crystal	space group	theory	formation energy [eV/atom]
LaCuGaAl	R3m	DFT (r2SCAN)	-0.48